Simulation summary

| Formula | System | Method | Remark | Lower limit of log10 of the uptake-rate ratio Ru(0001)/HfO₂ at 150 °C | Lower limit of log10 of the uptake-rate ratio Ru(0001)/HfO₂ at 250 °C | Upper limit of log10 of the uptake rate on Ru(0001) over that on HfO₂ at 150 °C | Upper limit of log10 of the uptake rate on Ru(0001) over that on HfO₂ at 250 °C |
|---|---|---|---|---|---|---|---|
| clean Ru(0001) vs. amorphous HfO₂ with 6.7 OH/nm² | initial uptake of tetrakis(dimethylamido)hafnium after the inhibitor acetylacetone (enol) (100 Pa; a layer with a one-molecule gap in each cell wherever it stays), precursor at 10 Pa | transition-state theory on rev-vdW-DF2//r2SCAN+rVV10 (no better than guessing on published processes) | this method missed its lab check on sticking probabilities; first steps on ideal surfaces, not a film's selectivity; one patch of a glass that a learned potential made; the limits are for a further step that takes 1 s or no time; this approach missed its lab check on selectivity; uptake on HfO2 is rough; uptake on Ru(0001) may be too high | 7.8 | 6.3 | 17.3 | 14.0 |